DFT results

| compound | system | functional | remark | result |
|---|---|---|---|---|
| rearranged configuration of the OH-covered amorphous InGaZnO4 surface after exchange of 5.2 OH groups per nm² for Br | reaction OH(surface) + HBr(g) → Br(surface) + H2O(g), in-plane supercell area: 1.16 nm2 | rev-vdW-DF2//r2SCAN+rVV10 | not checked against measurements; a rebuilt layer, which a real surface needn't reach; one patch of a glass that a learned potential made | average ΔE of reaction over the coverage range from zero to the present coverage -0.61 eV; mean energy of reaction for raising the coverage from 3.4 per nm² to this value -0.31 eV |
| initially bare monoclinic HfO2(-111), after adsorbing 3.1 HBr per nm² | reaction HBr(g) → HBr(surface, split or whole), 1.31 nm² cell | HSE06//r2SCAN+rVV10 | not checked against measurements; a rebuilt layer, which a real surface needn't reach | average ΔE of reaction over the coverage range from zero to the present coverage -1.71 eV; mean energy of reaction for raising the coverage from 1.5 per nm² to this value -1.53 eV |
| initially bare bixbyite Y2O3(111), after adsorbing 6.2 HCl per nm² | reaction HCl(g) → HCl(surface, split or whole), 1.94 nm² cell | RPBE//r2SCAN+rVV10 | not checked against measurements; a rebuilt layer, which a real surface needn't reach | average ΔE of reaction over the coverage range from zero to the present coverage -1.40 eV; mean energy of reaction for raising the coverage from 4.6 per nm² to this value -0.45 eV |
| hydroxylated α-quartz SiO2(0001) (9.7 geminal silanols per nm²) with 9.7 OH per nm² exchanged for F | reaction OH(surface) + HF(g) → F(surface) + H2O(g), in-plane supercell area: 1.44 nm2 | rev-vdW-DF2//r2SCAN+rVV10 | not checked against measurements | average ΔE of reaction over the coverage range from zero to the present coverage -0.17 eV; mean energy of reaction for raising the coverage from 6.3 per nm² to this value -0.19 eV |
| HF-adsorbed bixbyite In2O3(111) (5.1 HF/nm², initially bare) | reaction HF(g) → HF(surface, split or whole), in-plane supercell area: 1.78 nm2 | r2SCAN+rVV10 | not checked against measurements; a rebuilt layer, which a real surface needn't reach | average ΔE of reaction over the coverage range from zero to the present coverage -1.61 eV; mean energy of reaction for raising the coverage from 3.4 per nm² to this value -1.37 eV |
| initially bare rutile TiO2(110), after adsorbing 2.6 HF per nm² | reaction HF(g) → HF(surface, split or whole), 1.15 nm² cell | HSE06//r2SCAN+rVV10 | not checked against measurements; a rebuilt layer, which a real surface needn't reach; sensitive to the slab's thickness | average ΔE of reaction over the coverage range from zero to the present coverage -1.36 eV; mean energy of reaction for raising the coverage from 1.7 per nm² to this value -1.30 eV |
| initially pristine (10-10) surface of β-Si3N4 in which 4.5 nitrogen atoms per nm² have each been exchanged for 3 F | reaction N(surface) + 3 HF(g) → 3 F(surface) + NH3(g), in-plane supercell area: 1.32 nm2 | r2SCAN+rVV10 | not checked against measurements; a rebuilt layer, which a real surface needn't reach | average ΔE of reaction over the coverage range from zero to the present coverage -5.88 eV; mean energy of reaction for raising the coverage from 3.0 per nm² to this value -4.43 eV |
| hydroxylated β-Ga2O3(010), with 5.8 terminal OH and 5.8 bridging OH per nm², after replacing 5.8 OH per nm² by Cl | reaction OH(surface) + HCl(g) → Cl(surface) + H2O(g), 1.37 nm² cell | RPBE//r2SCAN+rVV10 | not checked against measurements | average ΔE of reaction over the coverage range from zero to the present coverage -0.29 eV; mean energy of reaction for raising the coverage from 2.9 per nm² to this value -0.07 eV |
| bare RuAl(110) following iodine adsorption, 8.0 × 10¹⁴ cm⁻² I added | reaction HI(g) → I(surface) + 1/2 H2(g), in-plane supercell area: 1.00 nm2 | rev-vdW-DF2//r2SCAN+rVV10 | r2SCAN+rVV10 missed its lab check; r2SCAN+rVV10's magnetism here may be an artefact | average ΔE of reaction over the coverage range from zero to the present coverage -1.65 eV |
| α-Al2O3(0001) (initially bare) at a coverage of 0.7 HCl/nm² | reaction HCl(g) → HCl(surface, split or whole), in-plane supercell area: 1.37 nm2 | HSE06//r2SCAN+rVV10 | not checked against measurements | average ΔE of reaction over the coverage range from zero to the present coverage -2.04 eV |
| initially bare Al(100), after adsorbing 9.4 O per nm² | reaction O(g) → O(surface), 1.27 nm² cell | r2SCAN+rVV10 | this method missed its lab check; a rebuilt layer, which a real surface needn't reach | average ΔE of reaction over the coverage range from zero to the present coverage -7.77 eV |
| Cu(110) slab, initially bare, with N surface coverage of 16.7 atoms per square nanometre | reaction 1/2 N2(g) → N(surface), in-plane supercell area: 0.72 nm2 | r2SCAN+rVV10 | this method missed its lab check; a rebuilt layer, which a real surface needn't reach; the slab may be too thin | average ΔE of reaction over the coverage range from zero to the present coverage 0.74 eV; mean energy of reaction for raising the coverage from 11.2 per nm² to this value 1.19 eV |